Calculated properties

We ran PBE on hexagonal Hf3GeB5 (P-6m2) and found that its magnetic moment is 0.00 μB per atom. We ran r2SCAN+U on CdMn2Cl6 (Pnnm) and found that its magnetic moment is 0.00 μB per atom. When tetragonal Mg(BF4)Br (P4_2/mmc) is calculated with r2SCAN, the magnetic moment is 0.00 μB per atom. When tetragonal Lu2Pd4ZnSn (I4_1/amd) is calculated with PBE, the magnetic moment is 0.00 μB per atom. When monoclinic PHSF2 (P2_1/c) is calculated with r2SCAN+D4, the magnetic moment is 0.00 μB per atom. We ran r2SCAN+rVV10 on triclinic RaAgF6 (P-1) and found that its magnetic moment is 0.00 μB per atom. When triclinic PON (P-1) is calculated with r2SCAN+rVV10, the magnetic moment is 0.00 μB per atom. We ran r2SCAN on Li6NbPS8 (F-43m) and found that its magnetic moment is 0.00 μB per atom. When monoclinic AsTe (C2/m) is calculated with vdW-DF-cx, the magnetic moment is 0.00 μB per atom. When monoclinic Ac2NiHfO6 (P2_1/c) is calculated with r2SCAN, the magnetic moment is 0.00 μB per atom. When antiperovskite Ca3PbO is calculated with r2SCAN+rVV10, the magnetic moment is 0.00 μB per atom. We ran r2SCAN on rhombohedral Eu2NBr (R-3m) (remark: the magnetic order is undecided) and found that its magnetic moment is 3.50 μB per atom. When monoclinic RbCo2O3 (Cc) is calculated with r2SCAN+U+rVV10, the magnetic moment is 0.17 μB per atom. We ran r2SCAN+rVV10 on Rb2LiYBr6 elpasolite and found that its magnetic moment is 0.00 μB per atom. We ran PBE on hexagonal Li3As (P6/mmm) and found that its magnetic moment is 0.00 μB per atom. When CePd3Al6 (P6/mmm) is calculated with PBE, the magnetic moment is 0.07 μB per atom. When SiB2P2 (I-4) is calculated with r2SCAN, the magnetic moment is 0.00 μB per atom. When SrLaFeTcO6 (Pc) is calculated with r2SCAN, the magnetic moment is 0.20 μB per atom. We ran r2SCAN+rVV10 on monoclinic SnSO4 (P2_1/m) and found that its magnetic moment is 0.00 μB per atom. When RhSb (P63/mmc) is calculated with r2SCAN, the magnetic moment is 0.00 μB per atom. When tetragonal CeTi4Ru5 (P4/m) is calculated with r2SCAN, the magnetic moment is 0.00 μB per atom. We ran r2SCAN+rVV10 on triclinic Au2SnF8 (P-1) and found that its magnetic moment is 0.00 μB per atom. We ran PBE on orthorhombic Li9Mg3Ge4 (Pmm2) and found that its magnetic moment is 0.00 μB per atom. We ran r2SCAN on tetragonal VCr3N (P4/mmm) and found that its magnetic moment is 0.32 μB per atom. When SiPN3 (Pna21) is calculated with r2SCAN, the magnetic moment is 0.00 μB per atom. We ran rev-vdW-DF2 on rhombohedral Sb2Te3 and found that its magnetic moment is 0.00 μB per atom. When orthorhombic Li2CaH4 (Cmcm) is calculated with r2SCAN, the magnetic moment is 0.00 μB per atom. We ran r2SCAN+rVV10 on CaIn2Pb2 (Cmmm) and found that its magnetic moment is 0.00 μB per atom. We ran r2SCAN+U on Ac2NiCoO6 (I4/m) and found that its magnetic moment is 0.50 μB per atom. We ran r2SCAN+U on hexagonal Mn2V3O8 (P6_3mc) and found that its magnetic moment is 1.00 μB per atom. When orthorhombic GeTa2Te4 (Cmce) is calculated with r2SCAN, the magnetic moment is 0.00 μB per atom. We ran r2SCAN+U on Cs2Sr2Co2O7 (P-31m) and found that its magnetic moment is 0.00 μB per atom.